When Dy2Fe3Si5 (P4/mnc) is calculated with r2SCAN meta-GGA, the Dy 5d projected DOS at the Fermi level (states/eV per Dy atom) is 0.23, the Fe 3d projected DOS at the Fermi level (states/eV per Fe atom) is 0.55 and the Si 3p projected DOS at the Fermi level (states/eV per Si atom) is 0.098.
We ran HSE06 hybrid DFT on CdS₂O₃·2H₂O (P2₁/c, monoclinic) and found that its calculated band-gap energy is 4.8 eV.
We ran r2SCAN meta-GGA on intermetallic Mg₃Pd₂Zn (P4/mmm, tetragonal) and found that its B0 is 83 GPa.
When intermetallic NiPd₃ (P6₃/mmc, hexagonal) is calculated with r2SCAN meta-GGA, the average Bader volume of Ni is 11.1 Å3 and the average Bader volume of Pd is 15.2 Å3.
We ran r2SCAN meta-GGA on the strontium ytterbium osmium oxide Sr₂YbOsO₆ (P2₁/c, monoclinic) and found that its VB1–VB2 splitting in the spin channel of the VBM is 0.10 eV.
When intermetallic Cr₄Ni₁₅Ga (P4/mmm, tetragonal) is calculated with r2SCAN meta-GGA, the stiffness matrix element C11 is 264 GPa, the stiffness matrix element C12 is 162 GPa, the stiffness matrix element C13 is 161 GPa, the stiffness matrix element C33 is 263 GPa, the stiffness matrix element C44 is 142 GPa and the stiffness matrix element C66 is 145 GPa.
When the lithium calcium osmium oxide LiCa₃OsO₆ (R3̄c, rhombohedral) is calculated with r2SCAN meta-GGA, the B0 is 112 GPa.
When Nd₃Si₂O₈Cl (Pnma, orthorhombic) is calculated with r2SCAN meta-GGA (remark: 4f levels left out), the ∂Eg/∂p is 15.8 meV/GPa, the calculated band-gap deformation potential dE_g/d ln V is -1.86 eV, the calculated logarithmic volume derivative of the minimum direct bandgap is -1.27 eV and the B is 117 GPa.